Relaxed structures from a DFT study of the aqueous cleavage of the Si-C bond of Si(OSiH3)2(OH)-CH3 (a cluster model of a low-k organosilicate) by NH2O⁻; 3 further explicit waters

They can include metastable forms and fragments. Learned potentials proposed many of the starting structures.

The reactants' complex (1 C, 18 H, 1 N, 7 O and 3 Si atoms, charge -1, singlet), relaxed in B3LYP-D4 in a continuum of water:
30
pbc="F F F"
O 1.012 0.558 -0.771
Si -0.358 -0.217 -1.005
O -0.407 -1.581 -0.03
Si -1.283 -2.97 0.107
O -1.662 0.685 -0.511
Si -2.627 1.048 0.762
C -0.676 -0.732 -2.757
O 1.059 2.556 0.894
N 0.834 2.017 2.195
O 3.017 -0.659 0.532
O 0.814 -0.769 2.48
O 2.324 1.546 -2.858
H 1.03 1.765 0.266
H -2.732 -2.69 -0.055
H -0.862 -3.949 -0.925
H -1.033 -3.532 1.455
H -2.172 2.3 1.416
H -2.612 -0.049 1.763
H -4.013 1.24 0.27
H -0.729 0.15 -3.415
H -1.627 -1.281 -2.848
H 0.134 -1.382 -3.125
H -0.025 2.456 2.543
H 1.589 2.379 2.784
H 2.538 -0.844 1.361
H 2.309 -0.219 -0.014
H 0.796 0.222 2.37
H 0.371 -1.104 1.678
H 3.155 1.881 -2.492
H 1.832 1.173 -2.069

The products' complex (1 C, 18 H, 1 N, 7 O and 3 Si atoms, charge -1, singlet), relaxed in B3LYP-D4 in a continuum of water:
30
pbc="F F F"
O -0.219 -0.104 -1.731
Si -0.581 0.805 -0.495
O -0.531 -0.026 0.92
Si -1.154 -0.319 2.403
O 0.378 2.126 -0.332
Si 1.612 2.823 0.493
C 2.717 -1.01 0.705
O -2.094 1.535 -0.582
N -3.19 0.613 -0.724
O -0.333 -2.682 -1.295
O -2.937 -2.218 -0.299
O 2.046 0.387 -3.016
H 3.755 -1.37 0.764
H -1.072 -1.772 2.683
H -0.371 0.414 3.429
H -2.571 0.118 2.478
H 1.638 2.346 1.897
H 1.414 4.292 0.474
H 2.906 2.498 -0.156
H 2.03 -1.866 0.644
H 2.595 -0.385 -0.19
H 2.48 -0.417 1.599
H -3.896 0.955 -0.065
H -3.572 0.792 -1.658
H -0.242 -1.69 -1.464
H 0.303 -2.873 -0.59
H -2.037 -2.461 -0.611
H -2.986 -1.241 -0.44
H 1.197 0.209 -2.511
H 2.715 0.52 -2.33

An intermediate (1 C, 18 H, 1 N, 7 O and 3 Si atoms, charge -1, singlet), relaxed in B3LYP-D4 in a continuum of water:
30
pbc="F F F"
O -0.843 0.241 1.339
Si -0.506 -0.058 -0.304
O -0.538 1.288 -1.33
Si -1.8 2.004 -2.097
O -2.259 -0.322 -0.597
Si -3.318 -1.396 -1.18
C -0.019 -1.759 -0.938
O 1.243 0.284 0.058
N 1.587 1.554 0.606
O 2.907 -1.308 1.415
O 0.759 -0.984 3.255
O 4.136 1.299 1.584
H -1.791 0.182 1.525
H -2.452 1.123 -3.099
H -2.83 2.522 -1.161
H -1.232 3.168 -2.828
H -4.671 -0.776 -1.237
H -2.977 -1.855 -2.556
H -3.416 -2.614 -0.324
H 1.06 -1.963 -0.895
H -0.346 -1.872 -1.985
H -0.538 -2.539 -0.356
H 0.937 1.731 1.381
H 1.357 2.252 -0.109
H 3.561 -0.61 1.616
H 2.262 -0.817 0.833
H 0.164 -0.543 2.606
H 1.57 -1.162 2.732
H 3.226 1.47 1.184
H 4.764 1.46 0.864

An intermediate (1 C, 18 H, 1 N, 7 O and 3 Si atoms, charge -1, singlet), relaxed in B3LYP-D4 in a continuum of water:
30
pbc="F F F"
O -0.256 -1.2 0.103
Si 0.294 0.073 -0.745
O 1.848 0.251 0.117
Si 2.479 -0.661 1.303
O -0.224 1.611 -0.204
Si 0.653 2.69 0.687
C 1.127 0.044 -2.428
O -1.454 0.013 -1.811
N -2.457 -0.617 -1.08
O -2.945 1.951 0.087
O 0.451 -3.618 -0.575
O -1.336 -0.685 2.444
H -3.049 -1.199 -1.686
H 2.7 -2.076 0.895
H 1.667 -0.676 2.551
H 3.811 -0.097 1.664
H 1.879 3.148 -0.008
H 0.998 2.198 2.043
H -0.238 3.869 0.859
H 1.609 -0.939 -2.563
H 0.447 0.205 -3.276
H 1.929 0.798 -2.466
H -1.928 -1.202 -0.379
H -3.038 0.087 -0.586
H -1.967 1.882 -0.027
H -3.081 1.976 1.045
H 1.371 -3.708 -0.288
H 0.198 -2.675 -0.312
H -0.609 -0.566 3.071
H -0.881 -0.876 1.564

An intermediate (1 C, 18 H, 1 N, 7 O and 3 Si atoms, charge -1, singlet), relaxed in B3LYP-D4 in a continuum of water:
30
pbc="F F F"
O -1.329 0.441 0.119
Si 0.174 -0.529 -0.26
O 0.016 -1.227 1.404
Si 0.695 -0.754 2.794
O -0.787 -1.85 -0.954
Si -1.441 -3.153 -0.25
C 1.877 -1.387 -0.541
O 1.209 0.951 0.471
N 0.525 2.139 0.722
O -2.383 2.477 -1.327
O 0.437 2.926 -1.981
O 0.192 0.331 -1.851
H -1.796 0.039 0.864
H 0.252 -1.685 3.873
H 2.185 -0.789 2.793
H 0.287 0.614 3.231
H -0.447 -4.059 0.393
H -2.123 -3.956 -1.307
H -2.479 -2.834 0.772
H 1.807 -2.455 -0.274
H 2.2 -1.337 -1.595
H 2.689 -0.96 0.069
H 0.849 2.564 1.6
H 0.651 2.797 -0.072
H 0.407 1.914 -2.001
H -1.557 2.846 -1.69
H 1.08 3.195 -2.652
H -2.066 1.695 -0.804
H -0.489 1.892 0.776
H -0.633 0.155 -2.324
